First-principles data

orthorhombic Cs2AgVSe4 [Fddd] by a fit to the RPA's screening (on r2SCAN's bands) → screening parameter μ 1.16 Å⁻¹
trigonal Y2CF2 [P-3m1] by a fit to the RPA's screening (on r2SCAN's bands) → screening parameter μ 1.36 Å⁻¹
monoclinic BaAgScSeS2 [P21/m] by a fit to the RPA's screening (on r2SCAN's bands) → screening parameter μ 1.28 Å⁻¹
orthorhombic KSn2I4Br [Cmcm] by a fit to the RPA's screening (on r2SCAN's bands) → screening parameter μ 1.02 Å⁻¹
BaAl2O4 [P63/mcm] by a fit to the RPA's screening (on r2SCAN's bands) → screening parameter μ 1.36 Å⁻¹
CdZn2F6 [P42/mnm] by a fit to the RPA's screening (on r2SCAN's bands) → screening parameter μ 1.44 Å⁻¹
monoclinic YSiTe3 [P21/c] by a fit to the RPA's screening (on r2SCAN's bands) → screening parameter μ 1.20 Å⁻¹
monoclinic ZnSnP2 [Cm] by a fit to the RPA's screening (on r2SCAN's bands) → screening parameter μ 1.22 Å⁻¹
monoclinic In3AlSb2As2 [C2] by a fit to the RPA's screening (on r2SCAN's bands) → screening parameter μ 1.13 Å⁻¹
tetragonal InAlSb2 [P-4m2] by a fit to the RPA's screening (on r2SCAN's bands) → screening parameter μ 1.12 Å⁻¹
trigonal LaCuTeSe [P3m1] by a fit to the RPA's screening (on r2SCAN's bands) → screening parameter μ 1.23 Å⁻¹
tetragonal Cu4PSe4I [I-4] by a fit to the RPA's screening (on r2SCAN's bands) → screening parameter μ 1.23 Å⁻¹